{"compound": "NbW3S8", "space_group": "P-6m2", "method": "rSCAN", "remark": "doubtful: it includes the strain energy of another functional's geometry", "formation enthalpy [eV atom⁻¹]": -1.00}